DFT results

crystal & space group & system & functional & remark & result \\
\hline
WGeSi & I4mm & tin dopant on a germanium site, 1 in 9 & MS2 & - & density of states within about 0.4 eV of the Fermi level 0.204 states/eV per atom \\
LaMn$_{2}$Li$_{3}$ & P6/mmm & - & vdW-DF-C09 & - & density of states within about 0.4 eV of the Fermi level 0.817 states/eV per atom; largest spin moment on one atom 3.431 μB \\
CoNiSi$_{4}$ & P4/mmm & copper dopant on a nickel site, 1 in 4 & DFT-PBE & - & density of states within about 0.4 eV of the Fermi level 0.200 states/eV per atom \\
Ti$_{3}$CN$_{2}$ & P-3m1 & sulfur dopant on a nitrogen site, 1 in 8 & DFT-PBE & - & density of states within about 0.4 eV of the Fermi level 0.383 states/eV per atom \\
L12 Pt$_{3}$Ga & Pm-3m & - & revTPSS & - & density of states within about 0.4 eV of the Fermi level 0.597 states/eV per atom \\
HfNbTi$_{2}$O$_{8}$ & Cmm2 & - & vdW-DF-C09 & doubtful & density of states within about 0.4 eV of the Fermi level 0.353 states/eV per atom; spin polarisation near the Fermi level 28.74 % \\
CsCl-type VMn & - & - & DFT (LDA) & doubtful: the average over energy may be far from the value at the Fermi level itself, and can even change the other way & density of states within about 0.4 eV of the Fermi level 0.522 states/eV per atom \\
TaNbC & P2/m & phosphorus dopant on a carbon site (next to 4 Nb and 2 Ta), 1 in 8 & DFT-PBEsol & - & density of states within about 0.4 eV of the Fermi level 0.414 states/eV per atom \\
Hf4CN3 & Cmmm & B substituting for N (site 1 of 2), 16.7% B & SCAN & - & density of states within about 0.4 eV of the Fermi level 0.216 states/eV per atom \\
Sn$_{2}$GeGa$_{5}$ & P3m1 & - & WC & - & density of states within about 0.4 eV of the Fermi level 0.442 states/eV per atom \\
Si$_{7}$C & P-43m & neutral interstitial copper, 32-atom cell & DFT-PBEsol & - & density of states within about 0.4 eV of the Fermi level 0.216 states/eV per atom \\
oP10-CrB$_{4}$ & - & - & DFT (r2SCAN) & - & density of states within about 0.4 eV of the Fermi level 0.106 states/eV per atom \\
SrGaAl$_{2}$Si & P-3m1 & gold dopant on a gallium site, 1 in 8 & r2SCAN+SOC & - & density of states within about 0.4 eV of the Fermi level 0.305 states/eV per atom \\
CaPb$_{3}$ & Pm-3m & - & DFT-PBEsol & doubtful & density of states within about 0.4 eV of the Fermi level 0.480 states/eV per atom; Drude plasma energy (mean over directions) 4.496 eV; resistivity times mean free path, ρλ (mean over directions) 22.55 10⁻¹⁶ Ω m² \\
TaGeSi & P3$_{2}$12 & - & DFT-PBE & - & density of states within about 0.4 eV of the Fermi level 0.304 states/eV per atom \\
PdPt$_{3}$Si$_{4}$ & Amm2 & cobalt dopant on a platinum site (site 2 of 2), 8.33% Co & DFT-PBE & - & density of states within about 0.4 eV of the Fermi level 0.144 states/eV per atom \\